Computed values

| Formula | Space group | Method | Remark | Energy of mixing from SrSe2 and CaSe2 in the C2/c structure [meV/atom] |
|---|---|---|---|---|
| monoclinic CaSrSe$_4$ | C2, no. 5 | SCAN | doubtful: it includes the strain energy of another functional's geometry | 2.204 |